Calculated properties

crystal & space group & case & method & remark & result \\
\hline
gaseous InClI⁻ & - & singlet, anion of: chloroiodoindium & ωB97X-D3(BJ) & - & In-Cl distance 2.523 Å; In-I distance 2.872 Å; Cl-In-I angle 98 degrees \\
Si0.5Ge0.5(100)-(2×1), with one H on each dimer atom & - & etch step (*Ge)2SiF2 + HF(g) → (*Ge)SiF3 + *GeH (HF breaking the Si-Ge back bond; once the site has reacted with 1 HF), at a site where one Si atom starts bonded to F at 1.60, F at 1.60, Ge at 2.37, Ge at 2.37 Å, 1.22 nm² cell & r²SCAN+rVV10 & one random arrangement of the alloy & Si-F distance at the transition state (a bond that the reaction forms) 1.82 Å; Ge-H distance at the transition state (a bond that the reaction forms) 1.85 Å; F-H distance at the transition state (a bond that the reaction breaks) 1.14 Å; Si-Ge distance at the transition state (a bond that the reaction breaks) 2.79 Å; lower bound on the transition state's imaginary frequency 740 cm-1 \\
cubic Y₂O₃ & - & Oᵢ-Oᵢ associate, charge -2, atom: O with 1 O at 1.49 Å and 3 Y at 2.21 to 2.40 Å, part of the defect & r²SCAN & - & Bader charge of O (ground state) -0.78 e; change in the Bader charge of O (from the perfect crystal) 0.69 e \\
bare NiSi(010), in the setting Pnma, whose b is the shortest axis & - & Cl atom (bonded to Sn, and to Si of the surface; one of 2 alike) of intact adsorbed SnCl4, coverage 0.89 per nm² & r²SCAN ΔSCF on r²SCAN+rVV10 geometries & its lab check passed, but had no case like this; the thin slab distorts; the surface is metastable, as it has a lower form; partly dissociated, with a bond stretched by over 18%; at best metastable, as a reacted form is lower & core-level Cl 2p3/2 binding energy (from the Fermi level, calibrated to one measured line) 199.04 eV \\
clean (110) surface of tungsten & - & reaction Ru(EtCp)2 → C14H17Ru* + H* (by C-H scission; Ru(EtCp)2 = bis(ethylcyclopentadienyl)ruthenium) at a full inhibitor layer of butanethiol (bound by BuSH → C4H9* + S* + ½ H2; 2.7 per nm²), less one molecule per cell,, cell footprint 1.48 nm², gas pressure set to 10 Pa & transition-state theory on r²SCAN+rVV10 & not checked against measurements; with estimated vibrations & Arrhenius activation energy of the reaction from the adsorbed state (250 °C) 1.01 eV; log10 of the prefactor of the reaction from the adsorbed state in s⁻¹ (250 °C) 13.1; log10 of the rate constant of the reaction from the adsorbed state in s⁻¹ (250 °C) 3.3; log10 of the reaction probability per collision (250 °C) 0.0 \\
amorphous InGaZnO₄ & - & O atom (bonded to 2 In and 1 Ga; 2.75 Å from the defect) at interstitial H (charge +1; as a hydroxyl; nearest metals In at 2.6 Å, In at 2.6 Å, In at 2.8 Å, Ga at 3.3 Å and In at 3.3 Å) & r²SCAN & such values missed their lab check; a learned potential made the glass; the sign means little, as η is near 1 & quadrupole coupling C_Q of ¹⁷O 3.72 MHz; field-gradient asymmetry η 0.95 \\
α-quartz SiO2 & P3221 & Al on Si's site next to B on Si's site, charge -1, spin 1/2, about C1 symmetry, nucleus: O with 1 B at 1.44 Å and 1 Si at 1.60 Å, 2.3 Å from the atom with the most spin & HSE & HSE06, which gave the structure, may spread the hole too far & principal ¹⁷O hyperfine value (smallest in size) -7.13 MHz; principal ¹⁷O hyperfine value (middle in size) -7.54 MHz; principal ¹⁷O hyperfine value (largest in size) -48.5 MHz; core-polarization part of the isotropic ¹⁷O hyperfine coupling 11.0 MHz \\
gaseous SiCl3(NH3)⁺ & - & singlet, cation of: amminetrichlorosilicon & ωB97X-D3(BJ) & - & Si-Cl distance (center to ligand) 1.985 Å; Si-N distance 1.878 Å; Cl-Si-Cl angle 115 degrees; Cl-Si-N angle 103 degrees \\
perovskite SrTiO₃ with 1 Y_Ti and 1 Nb_Ti substitutions in 4 formula units & - & most stable configuration found, fully relaxed, P1 symmetry, pseudocubic a ≤ b ≤ c, clamped single-domain values at 0 K & GGA-PBEsol & the same calculation in r2SCAN+rVV10 missed its lab check; the cell is polar, so this may be a frozen ferroelectric's response; omits the quantum motion that keeps real SrTiO3 non-polar & permittivity between fields of ±1 MV/cm (along c) 49.2; polarization induced by 1 MV/cm (along c, in the stiffer sense) 3.84 μC/cm²; energy density stored at 1 MV/cm (along c, in the stiffer sense) 1.87 J/cm³; polarization induced by 1 MV/cm (along c, in the softer sense) 4.70 μC/cm²; energy density stored at 1 MV/cm (along c, in the softer sense) 2.45 J/cm³ \\
gaseous GeF(NH2) & - & name: amidofluorogermanium & ωB97M-V//ωB97X-D3(BJ) & - & Ge 4p share of the extra electron's orbital in the relaxed anion 92 %; F 2p share of the extra electron's orbital in the relaxed anion 4 %; root-mean-square radius of the extra electron's orbital in the relaxed anion 2.1 Å \\
diamond cubic Si & Fd-3m & As on Si's site next to interstitial N, charge 0, Cs symmetry, local vibrational mode: the 2nd highest of 3 & PBEsol at r²SCAN's lattice & - & harmonic wavenumber (64-site cell, one k-point) 659 cm-1 \\
gaseous MnBr(CO)2⁺ & - & sextet, cation of: bromodicarbonylmanganese & ωB97X-D3(BJ) & - & zero-point energy 0.408 eV; lowest harmonic wavenumber 29 cm-1; highest harmonic wavenumber 2354 cm-1 \\